Simulation summary

| Crystal | Case | experimental value | Method | Remark | Surface energy [J m-2] |
|---|---|---|---|---|---|
| face-centered cubic Co | (001) surface plane, slab thickness = 5.3 Å | Co (Fm-3m): mean surface energy 2.282 J/m² (high temperature, near melting point) | revPBE | doubtful: it includes the strain energy of another functional's geometry | 2.73 |